| Formula | System | Method | Remark | Transition-state energy relative to the adsorbed state [eV] |
|---|---|---|---|---|
| unpassivated, adsorbate-free Si(001) surface, 2×1 | reaction AsH2C(CH3)3(g) → AsHC(CH3)3* + H* (dissociative adsorption) at neighbouring atoms of two dimers in one row (bare Si and bare Si), 2.36 nm² cell | RPBE//r²SCAN+rVV10 | r2SCAN+rVV10 missed its lab check on barriers; the path was followed in a higher electronic state | 0.16 |